Calculated properties

Q: What does GGA-PBEsol give for orthorhombic Al$_{2}$GaAs$_{3}$ (Imm2) (uniaxial [100] strain of -3.6%) (remark: doubtful)?
A: The m$_{e}$* is 0.33 m₀.